Calculations on a surface O atom (bonded to Si, and to Si of the adsorbate; 0.8 Å below the adsorbate-free surface's top heavy atom) beside reacted SiCl4 (split into Cl3Si (on O) and Cl (on Si)) on dried amorphous SiO2 surface with strained, exposed Si and a free OH density of 1.4 nm⁻² (surface concentration Γ = 0.69 nm⁻²) with PBEsol ΔSCF on r²SCAN+rVV10 geometries (remark: its lab check passed, but had no case like this; one small patch, and a learned potential made the glass; the surface is metastable, as it has a lower form; other products may be lower) yield a core-level O 1s binding energy (from the vacuum level of the adsorbate-free surface, calibrated to one measured line) of 538.32 eV and a core-level O 1s binding-energy shift (relative to the substrate's own line) of 0.14 eV.